When Mg3Pt2ZnSi2 [P3m1] is calculated with PET-OMat-S (machine-learned potential), the G_VRH is 57.77 GPa, the Hill-averaged Young's modulus is 146.2 GPa, the single-crystal elastic constant C11 is 223.0 GPa, the single-crystal elastic constant C12 is 104.8 GPa, the single-crystal elastic constant C13 is 39.14 GPa and the single-crystal elastic constant C33 is 158.8 GPa.
When Bi2Se3 [P21/m] is calculated with PET-OMat-S (machine-learned potential), the lowest zone-center optical phonon frequency (negative if imaginary) is 35.47 cm^-1.
When CaLaPdAg [Amm2] is calculated with r2SCAN, the formation energy per atom is -0.5 eV atom⁻¹.
When AuAgCl6 [R-3] (-1.5% biaxial strain in the (0001) plane, other dimensions held) is calculated with LDA, the ΔE vs. the undeformed cell is 3.040 meV atom⁻¹ and the mean in-plane stress σ∥ (positive = tensile) is -1.656 GPa.
When TiNiIrSn [I-4m2] is calculated with HSE06, the formation energy per atom is -0.7 eV atom⁻¹.
When B2 ScCu [Pm-3m] is calculated with PBEsol, the bulk modulus is 98 GPa.
When Ti4TaCu3 [P4/mmm] is calculated with PBEsol, the volume is 15 Å³/atom.
We ran HSE06 on KNa2TlBrCl3 [Pm] (+1.5% biaxial strain in the (001) plane) and found that its unit-cell parameter a is 7.547 Å, its unit-cell parameter b is 4.362 Å, its c lattice constant is 7.537 Å, its crystal density is 3.374 g/cm^3, its mean NN distance is 2.982 Å and its shortest bond length from Br to its first coordination sphere is 3.019 Å.
When NaLiAu2F8 [C2/m] (+2.4% biaxial strain in the (001) plane) is calculated with PBE0 (remark: without LO-TO splitting), the highest-frequency Γ mode without LO–TO splitting is 613 cm^-1.
We ran r2SCAN on RbHCl2 [I4/mcm] and found that its volume is 26 Å³/atom.
When brannerite-type MnV2O6 [C2/m] is calculated with LDA, the total magnetic moment per atom is 0.6 μ_B/atom.
When AlBN2 [P-4m2] (at 2.5 GPa) is calculated with B3PW91, the calculated bandgap energy is 4.4 eV.
We ran PBEsol on coesite (silicon(IV) oxide) [C2/c] (biaxial ε∥ = -0.5%, (010) plane) and found that its ΔE vs. the undeformed cell is 0.409 meV atom⁻¹ and its mean in-plane stress σ∥ (positive = tensile) is -1.124 GPa.
When Zn2Cd2STe3 [C2] is calculated with r2SCAN (remark: without LO-TO splitting), the highest-frequency Γ mode without LO–TO splitting is 281 cm^-1.
We ran r2SCAN on KLi2PO3S [Cm] and found that its static relative permittivity is 8.
We ran r2SCAN on Zr2Ta2SiGe [Imma] and found that its volume is 18 Å³/atom.